2H-MoS2 (P63/mmc), Cl on S's site by r2SCAN+rVV10 with HSE06 band edges -> no-phonon line energy for hole trapping by the defect in charge state 0 0.97 eV, relaxation energy E_rel (hole capture, initial charge 0) 0.18 eV, average vibrational quantum for hole capture by a center of charge 0 29 meV, lower bound on the Huang–Rhys factor S for hole capture in charge state 0 6.0, classical activation energy for non-radiative capture of a hole by the defect with charge 0 0.90 eV, peak photon energy emitted if hole capture by the 0 charge state is radiative 0.80 eV
4H-SiC, Ge_C center, 2b position, fractional coordinates 1/3, 2/3, 0.44 by HSE06 hybrid DFT -> zero-phonon line for electron capture in charge state +1 2.71 eV, reorganization energy for electron capture by the q = +1 defect 0.32 eV, average phonon energy for electron capture in charge state +1 86 meV, lower bound on the electron–phonon coupling strength (Huang–Rhys S) for electron capture at defect charge +1 3.7, classical barrier height Eb for radiationless electron capture at defect charge +1 4.50 eV, photoluminescence peak energy for radiative recombination of a conduction-band electron with the defect in charge state +1 2.39 eV